Within MS2, a B-on-Al substitution (BAl) (9-fold site) in RuAl3 (P42/mnm, No. 136) (1 in 24) (remark: doubtful: it includes the strain energy of another functional's geometry) is found to have an energy of substitution of 2.30 eV.

Within DFT (PBEsol), the (010) surface of Cu2SnTe3 (Imm2) (19.3 Å film) is found to have a work function φ of 4.50 eV.

An As-on-P substitution (AsP) (site 1 of 4) in HgGa4P4Se (Cm, No. 8) (1 in 12) was studied in HSE06 hybrid DFT, where its energy of substitution equals 0.05 eV.

A Cu-on-Si substitution (CuSi) in Y5Si3 (P63/mcm, No. 193) (1 in 12) was studied in r2SCAN meta-GGA, where its near-Fermi-level density of states (DOS, window half-width ≈ 0.4 eV) equals 0.649 states/eV per atom.